One N2 molecule in ZrSiO₄ in non-crystalline form (at one cell's bottleneck, in a ring of 5 Zr, 4 Si and 9 O atoms, centred 1.87 Å from the nearest atom of the undisturbed glass, closest contact N to O 2.45 Å) was studied in PBE0-D3(BJ) on r2SCAN+rVV10 geometries (remark: not checked against measurements; a learned potential made the glass; bonds of the glass change), where its E_a for permeation (highest transition state on the easiest route through the glass vs. the free gas) equals 1.39 eV and its migration barrier from the lowest-energy site to the highest saddle point on the most favorable path through the glass equals 1.16 eV. One Ne atom in La₂Si₂O₇ in non-crystalline form (at one cell's bottleneck, in a ring of 3 La, 1 Si and 4 O atoms, centred 1.3 Å from the nearest atom of the undisturbed glass, closest contact Ne to O 2.42 Å) was studied in PBE0-D3(BJ) on r2SCAN+rVV10 geometries (remark: not checked against measurements; a learned potential made the glass; bonds of the glass change), where its E_a for permeation (highest transition state on the easiest route through the glass vs. the free gas) equals 1.54 eV.